Simulation summary

compound, space group, system, theory, remark, result
cubic Y2O3, -, "substitutional fluorine on the oxygen site complexed with substitutional germanium on the yttrium site (FO–GeY), charge +2, on the Y site with 6 O at 2.25 to 2.33 Å, atom: O with 1 Ge at 1.80 Å and 3 Y at 2.41 to 2.46 Å, 1.8 Å from the defect", HSE06 ΔSCF on r2SCAN geometries, such values missed their lab check, core-level O 1s binding-energy shift (relative to the perfect crystal) 1.73 eV
HfO2/SiO2 on Si(001), -, O atom (bonded to 2 Si at 1.62 to 1.70 Å and 1 Hf at 2.42 Å; 2.5 Å from the defect's centre; 0.9 Å into the amorphous SiO2 from the SiO2/HfO2 interface nearest the channel's upper face) at an O vacancy (charge 0; 1.6 Å into the amorphous SiO2 from the SiO2/HfO2 interface nearest the channel's upper face) in a stack, r2SCAN ΔSCF on HSE06 geometries, atoms' shifts narrowly missed their lab check; one small model of the interface, core-level O 1s binding-energy shift (relative to the same atom without the defect) 1.99 eV
amorphous Al2O3 film on amorphous InGaZnO4, -, O atom (bonded to 4 Al at 1.77 to 2.11 Å; 4.1 Å from the defect's centre; 4.5 Å into the amorphous Al2O3 from the interface) at an O vacancy (charge +2; 0.4 Å into the amorphous Al2O3 from the interface) in a stack, r2SCAN ΔSCF on HSE06 geometries, atoms' shifts narrowly missed their lab check; one small model of the interface; includes a wider rearrangement of the stack; an unsure alignment; atoms move off their sites, core-level O 1s binding-energy shift (relative to the mean line inside the amorphous Al2O3 without the defect) 0.82 eV
amorphous In2O3, -, "O atom (of a hydroxyl; neighbours In at 2.23 Å (which has 7 O), In at 2.24 Å (6 O), In at 2.52 Å (5 O); H at 0.967 Å; 0.97 Å from the defect) at interstitial H (charge -1; as a hydroxyl; nearest metals In at 2.5 Å, In at 2.7 Å, In at 2.9 Å, In at 2.9 Å and In at 3.1 Å)", r2SCAN ΔSCF, "a learned potential made the glass; the structure isn't a minimum in HSE06; it may ionize in a larger cell; metals trap two of the electrons, and in HSE06 such forms are almost never as stable as charge +1; without the cell's charged background, about 0.2 eV higher per unit of positive charge", core-level O 1s binding-energy shift (relative to its element's mean in the defect-free film) 1.08 eV
amorphous ternary oxide containing indium and gallium in a mole ratio of 1 to 1, -, "O atom (neighbours Ga at 1.86 Å (which has 4 O), Ga at 1.96 Å (4 O), In at 2.06 Å (6 O); 3.01 Å from the defect) at an O vacancy with one H 2.1 Å away (charge -1; as H on metal; the missing O was bonded to 2 In and 1 Ga; the metals nearest to the vacant site are Ga at 1.6 Å, In at 2.0 Å, In at 2.2 Å, In at 3.7 Å and Ga at 3.7 Å)", HSE06 ΔSCF on r2SCAN geometries, "not checked against measurements; a learned potential made the glass; it may ionize in a larger cell; metals trap two of the electrons, and in HSE06 such forms are almost never as stable as charge +1; without the cell's charged background, about 0.2 eV higher per unit of positive charge", core-level O 1s binding-energy shift (relative to its element's mean in the defect-free film) -0.53 eV
amorphous oxide with a metal composition of In:Ga:Zn = 3:2:1, -, hydroxyl's O at interstitial H (charge -1; with two electrons trapped on metals), LAK ΔSCF on r2SCAN geometries, "a learned potential made the glass; without the cell's charged background, about 0.2 eV higher per unit of positive charge; most sites may ionize in a larger cell; some sites aren't minima in HSE06; some sites include a lasting rearrangement of the glass; most sites are probably less stable than at charge +1", "core-level O 1s binding-energy shift (relative to its element's mean in the defect-free film, mean over the 6 sites where it's bonded to 1 In and 1 Ga) 1.53 eV; core-level O 1s binding-energy shift (relative to its element's mean in the defect-free film, mean over the 3 sites where it's bonded to 1 In, 1 Ga and 1 Zn) 0.80 eV"
clean NiSi(010) slab (Miller indices referred to the Pnma cell with b shortest), -, "O atom (bonded to C; O-C 1.16 Å; one of 3 alike) of intact adsorbed Ni(CO)4, surface concentration Γ = 0.89 nm⁻²", RPBE ΔSCF on r2SCAN+rVV10 geometries, "not checked against measurements; the thin slab distorts; the surface is metastable, as it has a lower form; partly dissociated, with a bond stretched by over 18%; at best metastable, as a reacted form is lower", "core-level O 1s binding-energy shift (relative to O bonded to C in gaseous Ni(CO)4, after adding the adsorbate-free surface's work function) -3.64 eV"
amorphous ZrO2 film on amorphous Al2O3, -, O atom (bonded to 1 Al at 1.75 Å and 2 Zr at 2.09 to 2.13 Å; 2.3 Å from the defect's centre; 0.4 Å into the amorphous Al2O3 from the interface) at an O vacancy (charge 0; 2.0 Å into the amorphous Al2O3 from the interface) in a stack, HSE06 ΔSCF, atoms' shifts narrowly missed their lab check; one small model of the interface, core-level O 1s binding-energy shift (relative to the same atom without the defect) 0.20 eV
SiO2 on Si0.75Ge0.25(001) strained to Si, -, O atom (bonded to 2 Si at 1.64 to 1.66 Å with an angle of 161°; 2.6 Å from the defect's centre; 2.9 Å into the amorphous SiO2 from the interface) at an O vacancy (charge 0; 2.2 Å into the amorphous SiO2 from the interface) in a stack, r2SCAN ΔSCF on HSE06 geometries, atoms' shifts narrowly missed their lab check; one small model of the interface; the alloy is an ordered stand-in, core-level O 1s binding-energy shift (relative to the same atom without the defect) -0.32 eV
rutile TiO2, -, "substitutional silver on the titanium site (AgTi), charge -3, atom: O with 2 Ti at 1.82 to 1.85 Å and 1 Ag at 2.27 Å, 2.3 Å from the defect", r2SCAN ΔSCF, such values missed their lab check, core-level O 1s binding-energy shift (relative to the perfect crystal) -0.30 eV; initial-state part of the O 1s shift (relative to the perfect crystal) -0.17 eV; final-state (screening) part of the O 1s shift (relative to the perfect crystal) -0.13 eV
HfZrO4, Pc, "Sc on Hf's site next to interstitial H, polar orthorhombic phase, Hf and Zr in alternate (001) planes, charge 0, atom: O with 2 Zr at 2.11 to 2.25 Å, 1 Sc at 2.12 Å and 1 Hf at 2.18 Å, 2.1 Å from the defect", PBEsol ΔSCF on r2SCAN geometries, such values missed their lab check, core-level O 1s binding-energy shift (relative to the same site in the perfect crystal) -0.20 eV; core-level O 1s binding-energy shift (relative to the mean over O's sites in the perfect crystal) 0.03 eV
α-cristobalite SiO2(101) with surface Si-H at 4.9 per square nanometre, -, "O atom (in HO2; bonded to H and O; donating an H bond to O) of reacted O3 (split into OH (with H from the slab, on Si) and HO2 (with H from the slab, on Si)), surface concentration Γ = 0.61 nm⁻²", HSE06 ΔSCF on r2SCAN+rVV10 geometries, "not checked against measurements; other products may be lower; less sure, as electrons probably drifted into a level that the hole pulls down", core-level O 1s binding-energy shift (relative to O bonded to 2 O in gaseous O3) -8.13 eV
amorphous ternary oxide containing indium and gallium in a mole ratio of 1 to 2, -, "O atom (neighbours Ga at 1.88 Å (which has 4 O), Ga at 1.93 Å (4 O), In at 2.15 Å (5 O); 2.35 Å from the defect) at interstitial H (charge -1; as H on metal; nearest metals Ga at 1.6 Å, Ga at 1.8 Å, Ga at 2.9 Å, Ga at 3.1 Å and In at 3.2 Å)", HSE06 ΔSCF on r2SCAN geometries, "not checked against measurements; a learned potential made the glass; usually not the lowest form at this charge; includes a lasting rearrangement of the glass; without the cell's charged background, about 0.2 eV higher per unit of positive charge", core-level O 1s binding-energy shift (relative to its element's mean in the defect-free film) -0.31 eV
amorphous In-Ga-Zn oxide (In:Ga:Zn = 10:1:1), -, "O atom (neighbours Ga at 1.92 Å (which has 3 O), In at 2.10 Å (6 O), In at 2.12 Å (6 O); 3.14 Å from the defect) at an O vacancy with one H 3.3 Å away (charge -1; as H on metal; the missing O was bonded to 2 Ga and 1 Zn; the metals nearest to the vacant site are Ga at 1.6 Å, In at 2.0 Å, Ga at 2.2 Å, Zn at 3.3 Å and In at 3.7 Å)", r2SCAN ΔSCF, "not checked against measurements; a learned potential made the glass; it may ionize in a larger cell; metals trap two of the electrons, and in HSE06 such forms are almost never as stable as charge +1; includes a lasting rearrangement of the glass; without the cell's charged background, about 0.2 eV higher per unit of positive charge", core-level O 1s binding-energy shift (relative to its element's mean in the defect-free film) -0.36 eV
"hydroxylated hexagonal La2O3(0001), with 10.0 OH per nm²", -, "surface O atom (bonded to 3 La, and to In of the adsorbate; 0.8 Å below the adsorbate-free surface's top heavy atom) beside the adsorbed product of the step O-H* + InMe3 → O-InMe2* + CH4, coverage 0.83 per nm²", r2SCAN ΔSCF on r2SCAN+rVV10 geometries, "its lab check passed, but had no case like this; one of several forms of this termination; the surface is metastable, as it has a lower form; the substrate's O line converged slowly; the product may have lower forms; a little less sure, as it converged slowly", core-level O 1s binding-energy shift (relative to the substrate's own line) 0.56 eV; final-state (screening) part of the O 1s shift (relative to the substrate's own line) 0.20 eV
amorphous HfO2 film on amorphous Al2O3, -, O atom (bonded to 3 Al at 1.77 to 1.84 Å; 3.4 Å from the defect's centre; 4.7 Å into the amorphous Al2O3 from the other interface) at an O vacancy (charge +2; 5.1 Å into the amorphous Al2O3 from the interface) in a stack, r2SCAN ΔSCF on HSE06 geometries, atoms' shifts narrowly missed their lab check; one small model of the interface; includes a wider rearrangement of the stack, core-level O 1s binding-energy shift (relative to the mean line inside the amorphous Al2O3 without the defect) 1.28 eV
amorphous oxide with a metal composition of In:Ga:Zn = 2:1:3, -, O atom (of those within 4 Å) whose 1s level changes most at an O vacancy holding two H (charge 0), HSE06 ΔSCF on r2SCAN geometries, not checked against measurements; a learned potential made the glass, "core-level O 1s binding-energy shift (relative to its element's mean in the defect-free film, mean over 7 sites) -0.02 eV; core-level O 1s binding-energy shift (relative to its element's mean in the defect-free film, lowest of 7 sites) -0.43 eV; core-level O 1s binding-energy shift (relative to its element's mean in the defect-free film, highest of 7 sites) 0.43 eV; scatter (1σ) of the core-level O 1s binding-energy shift (over 7 sites) 0.36 eV"
(2×2)-O_fcc/Ir(111) at θ_O = 0.25, -, "O atom (bonded to C; one of 2 alike) of intact adsorbed CoCp(CO)2, surface concentration Γ = 0.98 nm⁻²", r2SCAN ΔSCF on r2SCAN+rVV10 geometries, "not checked against measurements; at best metastable, as a reacted form is lower; a bond of the surface opens", "core-level O 1s binding-energy shift (relative to O bonded to C in gaseous CoCp(CO)2, after adding the adsorbate-free surface's work function) -2.17 eV; initial-state part of the O 1s shift (relative to O bonded to C in gaseous CoCp(CO)2, after adding the adsorbate-free surface's work function) 0.51 eV; final-state (screening) part of the O 1s shift (relative to O bonded to C in gaseous CoCp(CO)2, after adding the adsorbate-free surface's work function) -2.68 eV"
amorphous oxide with a metal composition of In:Ga:Zn = 1:3:2, -, "O atom (neighbours Ga at 1.87 Å (which has 4 O), Zn at 1.89 Å (3 O), In at 2.08 Å (5 O); 3.74 Å from the defect) at an O vacancy holding one H (charge -1; as H on metal; the missing O was bonded to 2 In, 1 Ga and 1 Zn; nearest metals Ga at 2.1 Å, In at 2.2 Å, Zn at 2.2 Å, In at 2.4 Å and Zn at 3.2 Å)", r2SCAN ΔSCF, "not checked against measurements; a learned potential made the glass; it may ionize in a larger cell; metals trap two of the electrons, and in HSE06 such forms are almost never as stable as charge +1; without the cell's charged background, about 0.2 eV higher per unit of positive charge", core-level O 1s binding-energy shift (relative to its element's mean in the defect-free film) -0.39 eV
amorphous In-Ga oxide (In:Ga = 1:5), -, "O atom (neighbours Ga at 1.92 Å (which has 5 O), Ga at 1.94 Å (5 O), In at 2.11 Å (5 O), Ga at 2.18 Å (5 O); 2.43 Å from the defect) at an O vacancy holding two H (charge 0; as two H on metals; the missing O was bonded to 1 In and 2 Ga; nearest metals Ga at 2.0 Å, In at 2.0 Å, Ga at 2.4 Å, Ga at 3.0 Å and Ga at 3.2 Å)", LAK ΔSCF on r2SCAN geometries, not checked against measurements; a learned potential made the glass, core-level O 1s binding-energy shift (relative to its element's mean in the defect-free film) -0.42 eV
amorphous Al2O3 film on amorphous SiO2, -, O atom (bonded to 3 Al at 1.81 to 1.88 Å; 1.8 Å from the defect's centre; 3.6 Å into the amorphous Al2O3 from the interface) at an O vacancy (charge +2; 5.2 Å into the amorphous Al2O3 from the interface) in a stack, PBEsol ΔSCF on HSE06 geometries, atoms' shifts narrowly missed their lab check; one small model of the interface; includes a wider rearrangement of the stack, core-level O 1s binding-energy shift (relative to the mean line inside the amorphous Al2O3 without the defect) 1.43 eV; initial-state part of the O 1s shift (relative to the mean line inside the amorphous Al2O3 without the defect) 1.53 eV; final-state (screening) part of the O 1s shift (relative to the mean line inside the amorphous Al2O3 without the defect) -0.10 eV
amorphous SiO2 on amorphous InGaZnO4, -, "O atom (bonded to 2 Zn at 1.93 to 2.03 Å, 1 Ga at 1.95 Å and 1 In at 2.04 Å; 2.6 Å from the defect's centre; 3.4 Å into the amorphous InGaZnO4 from the interface) at an O vacancy with added Cl (charge +1; 3.3 Å into the amorphous InGaZnO4 from the interface) in a stack", PBEsol ΔSCF on HSE06 geometries, atoms' shifts narrowly missed their lab check; one small model of the interface; includes a wider rearrangement of the stack, core-level O 1s binding-energy shift (relative to the mean line inside the amorphous InGaZnO4 without the defect) 0.99 eV; initial-state part of the O 1s shift (relative to the mean line inside the amorphous InGaZnO4 without the defect) 0.93 eV; final-state (screening) part of the O 1s shift (relative to the mean line inside the amorphous InGaZnO4 without the defect) 0.06 eV
amorphous In-Ga-Zn oxide (In:Ga:Zn = 1:4:1), -, "O atom (of a hydroxyl; neighbours Zn at 2.09 Å (which has 4 O), In at 2.13 Å (5 O), Zn at 2.22 Å (5 O); H at 1.041 Å; 1.04 Å from the defect) at interstitial H (charge -1; as a hydroxyl; nearest metals Zn at 2.4 Å, Ga at 2.5 Å, In at 2.6 Å, Zn at 2.7 Å and Zn at 2.7 Å)", LAK ΔSCF on r2SCAN geometries, "a learned potential made the glass; it may ionize in a larger cell; metals trap two of the electrons, and in HSE06 such forms are almost never as stable as charge +1; without the cell's charged background, about 0.2 eV higher per unit of positive charge", core-level O 1s binding-energy shift (relative to its element's mean in the defect-free film) -0.23 eV
amorphous HfO2 film on amorphous InGaZnO4, -, O atom (bonded to 1 Ga at 1.84 Å and 2 In at 2.11 to 2.26 Å; 1.5 Å from the defect's centre; 5.0 Å into the amorphous InGaZnO4 from the interface) at interstitial H (charge +1; 4.0 Å into the amorphous InGaZnO4 from the interface) in a stack, r2SCAN ΔSCF on HSE06 geometries, atoms' shifts narrowly missed their lab check; one small model of the interface, core-level O 1s binding-energy shift (relative to the same atom without the defect) 0.59 eV